Within MACE-MPA-0 (machine-learned potential), NaCl-type SnS is found to have a ΔE relative to Imm2 of 40.03 meV per atom.

Within DFT (LDA), YAgAl (Pnma) (remark: doubtful: it includes the strain energy of another functional's geometry) is found to have a ΔE relative to Imm2 of 7.82 meV per atom.

Within rMS-RPBEl, LaZnGa (Ima2) (remark: doubtful: it includes the strain energy of another functional's geometry) is found to have a ΔE relative to Imm2 of 6.47 meV per atom.

In3Se (I4/mmm) was studied in MS1 (remark: doubtful: it includes the strain energy of another functional's geometry), where its ΔE relative to Imm2 equals 102.7 meV per atom.